Simulation summary

Within r2SCAN+U, Li2FeF5 (C2/c) is found to have a shortest Li–F bond length of 1.87 Å and a shortest Fe–F bond length of 1.91 Å.